Calculations on TmNiB$_4$(211) (space group Pbam) with RPBE (remark: on (211), next to B and Tm) yield a dissociative chemisorption energy of H$_2$S with fragments on neighbouring sites at the RPBE level of -2.10 eV.
Calculations on La$_2$Pd$_4$GaGe$_3$(112) (space group P$\bar{4}$m2) with RPBE (remark: on (112), S next to La and Pd, H to Ga, La and Pd) yield a dissociative chemisorption energy of H$_2$S with fragments on neighbouring sites at the RPBE level of -0.86 eV.
Calculations on Pd$_4$AuB(20$\bar{1}$) (space group C2/c) with RPBE (remark: on (20−1), S next to Pd, H to Au and Pd) yield a dissociative chemisorption energy of H$_2$S with fragments on neighbouring sites at the RPBE level of -0.47 eV.